Computed values

[r2SCAN+rVV10] Cs2PaSnTe4 in P2/m: E above hull = 15 meV per atom
[r²SCAN] TiCoIrPt in Pmmm: E above hull = 1 meV per atom
[r²SCAN] Nb3Mn8Zn in Cm: E above hull = 104 meV per atom
[r2SCAN+rVV10] LiAl2Br8 in C2/m: E above hull = 70 meV per atom, total density of states (TDOS) at E_F = 0.33 per eV per atom, bare Sommerfeld coefficient = 8.5 mJ/(mol K²)
[r²SCAN] MnAl3 in Pnma: E above hull = 93 meV per atom, cohesive energy (E_coh) = 3.63 eV/atom, total density of states (TDOS) at E_F = 0.36 per eV per atom, bare Sommerfeld coefficient = 3.44 mJ/(mol K²), density = 3.79 g cm⁻³ [measured: MnAl3 (phase not stated): density 3.896 g/cm³ (X-ray)]
[r²SCAN] MgIn4Sn in C2/c: E above hull = 69 meV per atom
[r²SCAN] NbV3Ru4 in P4/mmm: E above hull = 21 meV per atom
[r²SCAN] Ba4Ga4Al in P4_2/n: E above hull = 103 meV per atom, total density of states (TDOS) at E_F = 0.34 per eV per atom, bare Sommerfeld coefficient = 7.11 mJ/(mol K²)
[r²SCAN] Sc4CN in C2/m: E above hull = 7 meV per atom, cohesive energy (E_coh) = 5.77 eV/atom, total density of states (TDOS) at E_F = 0.47 per eV per atom, bare Sommerfeld coefficient = 6.72 mJ/(mol K²), density = 3.41 g cm⁻³
[r2SCAN+rVV10] Rb6OBr3 in R-3c: E above hull = 12 meV per atom, cohesive energy (E_coh) = 2.76 eV/atom, density = 3.29 g cm⁻³
[r²SCAN] Na4HoNp3N8 in C2/m: E above hull = 0.0 meV per atom, total density of states (TDOS) at E_F = 0.04 per eV per atom, bare Sommerfeld coefficient = 1.6 mJ/(mol K²), density = 7.74 g cm⁻³, ΔE_f with SOC = -1.182 eV/atom
[r²SCAN] Hf3Au2Ga4 in C2/m: E above hull = 59 meV per atom
[r2SCAN+rVV10] KTl3Np2Te6 in C2/m: E above hull = 71 meV per atom
[r²SCAN] Ni3Pd5 in Cmmm: E above hull = 40 meV per atom, total density of states (TDOS) at E_F = 0.76 per eV per atom, bare Sommerfeld coefficient = 14.32 mJ/(mol K²)
[r²SCAN] CaIn5 in Immm: E above hull = 35 meV per atom
[r²SCAN] Y6ZrO12 in R-3: E above hull = 76 meV per atom, cohesive energy (E_coh) = 6.98 eV/atom